DFT results

With vdW-DF3-opt1, we obtain for trigonal Pb3HgSe2Te2 [P3m1] a V/N of 39.1 Å³ per atom.
With r2SCAN, we obtain for Sr4AsBiO [I4mm] (on the lattice of Sr4SbBiO) (remark: without LO-TO splitting) an ω_max(Γ) of 299 cm^-1.
With HISS+SOC, we obtain for KScO2 [P63/mmc] (on the lattice of KLuO2) a calculated minimum direct energy gap of 6.320 eV.
With PBEsol, we obtain for rhombohedral V2GaC [R-3m] an electrical resistivity at 300 K of 20.1 micro-ohm cm.
With PBEsol, we obtain for tetragonal AlB2P2As [I-4m2] a hole conductivity effective mass (directional harmonic mean) of 0.279 m_e, a Hill shear modulus of 88.53 GPa, a Young's modulus (Voigt–Reuss–Hill average) of 214.4 GPa, a single-crystal elastic constant C11 of 253.8 GPa and a single-crystal elastic constant C12 of 31.81 GPa.
Calculations on rhombohedral ordered Sc0.5Ga0.5N [R-3m] with PBEsol yield a hole conductivity effective mass (directional harmonic mean) of 0.640 m_e, a Hill shear modulus of 130.7 GPa, a Young's modulus (Voigt–Reuss–Hill average) of 326.6 GPa, a single-crystal elastic constant C11 of 428.5 GPa and a single-crystal elastic constant C12 of 129.6 GPa.
With MVS, we obtain for tetragonal Sr3PtO4 [I4/mmm] a calculated E_gap of 2.61 eV.
Calculations on tetragonal Ti2Ru3Al [P4/mmm] (+3.6% (001) biaxial strain) with SevenNet-l3i5 (machine-learned potential) yield a frequency of the lowest Γ-point optical mode (negative values denote imaginary frequencies) of 94.11 cm^-1.
Calculations on orthorhombic CdZnHg2STe3 [Amm2] with vdW-DF2 yield a calculated E_gap of 0.00 eV.
With PBEsol, we obtain for monoclinic La2YRu3Si6 [C2/m] a mean density of states in a window of roughly ±0.4 eV centred on EF of 0.600 states/eV per atom, a Hill shear modulus of 40.75 GPa, a Young's modulus (Voigt–Reuss–Hill average) of 110.8 GPa, a largest normal-mode wavenumber at the simulation cell's Brillouin-zone center of 369.9 cm^-1, a Poisson's ratio (Voigt–Reuss–Hill average) of 0.359 and a longitudinal sound speed in the polycrystalline material of 5.420 km/s.
Calculations on rhombohedral CdGaAsS [R3m] (-2% (0001) biaxial strain) with PET-OMAD-S+D3(BJ) (machine-learned potential) yield an E_strain of 7.229 meV/atom and an average in-plane normal stress (+ tensile, − compressive) of -2.587 GPa.
Calculations on tetragonal RbLiHgSe2 [I-4m2] with PBEsol (remark: doubtful) yield a static dielectric constant κ of 14.8.